Computed values

InGaZnO4 (amorphous, quench rate = 3 K/ps), O atom (bonded to 2 In, 1 Ga and 1 Zn; 2.45 Å from the defect) at an O vacancy (charge +2; the missing O was bonded to 2 In and 2 Ga; nearest metals Ga at 2.0 Å, Ga at 2.3 Å, In at 2.5 Å, In at 2.5 Å and Ga at 3.0 Å) | LAK on r²SCAN geometries (remark: such values missed their lab check; a learned potential made the glass) | nuclear quadrupole coupling constant C_Q of ¹⁷O: 2.20 MHz
amorphous mixed oxide of indium, gallium and zinc in the atomic proportions 4:1:1, O atom (bonded to 3 In; 3.11 Å from the defect) at an O vacancy (charge 0; the missing O was bonded to 3 In and 1 Zn; nearest metals Zn at 1.9 Å, In at 2.0 Å, In at 2.1 Å, In at 2.3 Å and In at 3.7 Å) | r2SCAN (remark: such values missed their lab check; a learned potential made the glass; it may ionize in a larger cell) | nuclear quadrupole coupling constant C_Q of ¹⁷O: 4.84 MHz | EFG tensor asymmetry: 0.52
amorphous mixed oxide of indium, gallium and zinc in the atomic proportions 4:2:3, O atom (bonded to 3 In and 1 Zn; 3.49 Å from the defect) at an O vacancy (charge +2; the missing O was bonded to 1 In, 2 Ga and 1 Zn; nearest metals In at 2.2 Å, Ga at 2.2 Å, Ga at 2.4 Å, Zn at 3.1 Å and Ga at 3.2 Å) | HSE06 on r²SCAN geometries (remark: such values missed their lab check; a learned potential made the glass; the structure isn't a minimum in HSE06) | nuclear quadrupole coupling constant C_Q of ¹⁷O: 2.93 MHz
amorphous In-Ga-Zn oxide (In:Ga:Zn = 3:1:1), O atom (bonded to 3 In and 1 Ga; 2.60 Å from the defect) at an O vacancy (charge 0; the missing O was bonded to 2 In and 1 Zn; nearest metals In at 2.0 Å, Zn at 2.1 Å, In at 2.6 Å, In at 2.7 Å and Ga at 3.4 Å) | LAK on r²SCAN geometries (remark: such values missed their lab check; a learned potential made the glass; it may ionize in a larger cell) | nuclear quadrupole coupling constant C_Q of ¹⁷O: 2.70 MHz